Within AFQMC on cohesion (with the RPA's size correction), SnBr2 (Pnnm) is found to have a cohesive energy from auxiliary-field quantum Monte Carlo of 2.96 eV/atom and a relative correlation contribution to the cohesive energy of 49 %. Measurements on SnBr2 (Pnma) find a cohesive energy of 193 kcal/mol, or 2.79 eV per atom (298 K).